Crystal, Space group, Case, Functional, Remark, Energy of substitution [eV]
Nb2Pt9Au, P4/mmm, "Ti substituting for Nb, 1 in 8", PET-MAD-S 1.6 (machine-learned potential), -, -1.04
ZnTe, F-43m, "Si substituting for Zn, 1 in 16", DFT-LDA, doubtful: it includes the strain energy of another functional's geometry, 2.52
SrAgCu2Sb2, P-3m1, "Hf_Sr, 1 out of 4", r²SCAN, -, 1.90
Sn5O6, P21/c, "Se_O (site 2 of 3), 1 out of 24", r²SCAN, doubtful: it includes the strain energy of another functional's geometry, 3.21
Mn2FeNi, I-4m2, "W_Mn (site 1 of 2), 1 out of 16", PET-OMat-S (machine-learned potential), doubtful: it relaxed to a cell whose proportions differ from the given one's by over 8%, 0.49
NbIrNiZn, I-4m2, "Al_Ni, 1 out of 8", r²SCAN, -, 0.17
Ti4GaGe7, C2, "Si_Ge (site 1 of 5), 1 out of 28", DFT-LDA, doubtful: it includes the strain energy of another functional's geometry, -0.10
Zr3Zn3N, Fd-3m, "vanadium incorporated on the Zr sublattice, 1 out of 12", HSE, -, 0.99